Calculated properties

MoCu2 in C2/c
functional: DFT (PBEsol)
volume per atom: 12.8 Å³ per atom

Cu2InSnSb2 in R3m
functional: OFR2
remark: doubtful: it relaxed to a cell whose proportions differ from the given one's by over 8%
near-Fermi-level density of states (DOS, window half-width ≈ 0.2 eV): 0.351 states/eV per atom

trigonal Hg5MgS3Se3 in P3m1
functional: PET-MAD-S 1.6+D3(BJ) (machine-learned potential)
remark: without LO-TO splitting
top zone-centre optical mode: 305 cm-1

orthorhombic MgSrSi in Pnma
functional: PET-OMAD-S (machine-learned potential)
bulk elastic modulus: 43 GPa

tetragonal Zn2BeS2Se in I-4m2
functional: DD-r2SCANH
calculated band gap: 4.01 eV

cubic Ru6Nb2B in Fm-3m
functional: HSE06 hybrid DFT
volume per atom: 13.5 Å³ per atom

cubic Al2CoFe in Fm-3m
functional: DFT (PBEsol)
bulk elastic modulus: 195 GPa

tetragonal Rb4SSe in P4/mmm
functional: DD-RSH-CAM
calculated band gap: 3.95 eV

tetragonal Co3Ni2 in I4/mmm
functional: PET-OMat-S (machine-learned potential)
remark: without LO-TO splitting
top zone-centre optical mode: 243 cm-1

Co2PtNi in I4/mmm
functional: AM05+SOC
magnetic moment: 1.13 Bohr magnetons per atom

hexagonal SiSn in P63mc, +2% biaxial strain in the (0001) plane, other dimensions held
functional: PET-OMAD-S (machine-learned potential)
wavenumber of the lowest-lying optical phonon at the Brillouin zone centre (negative if imaginary): 27.73 cm-1

tetragonal CuRu2Y3 in P4/mmm
functional: DFT (PBEsol)
bulk elastic modulus: 101 GPa